| Crystal | Space group | System | Functional | Calculated energy band gap [eV] |
|---|---|---|---|---|
| BeHg2ZnTe4 | R3m | - | evGW0@r2SCAN | 0.90 |
| NaSrHgBi | F-43m | - | HSEsol | 0.55 |
| MgCdSc8Zr2 | I4/mmm | - | HSE06 | 0.00 |
| elemental fluorine | P63/m | at p = 2 GPa | HSE06+D3 | 6.56 |
| Al2TaNbO8 | Immm | - | AM05 | 1.57 |
| IrIn2 | Fm-3m | - | N12-SX | 0.00 |
| Cs2MgH4 | I4/mmm | - | AM05 | 2.91 |
| Ti3ZrRu4 | Pmmm | - | HSE06 | 0.00 |
| ordered Al0.75Ga0.25O | P1 | uniaxial [001] strain of +1.2% | GW (G₀W₀@HSE06) | 4.44 |
| Ag2CuSiTe4 | I-42m | uniaxial [001] strain of +3% | r2SCAN-L | 0.00 |
| RbScSe2 | R-3m | - | TASK | 2.43 |
| RbYSeTe | R3m | - | DD-RSH-CAM | 2.53 |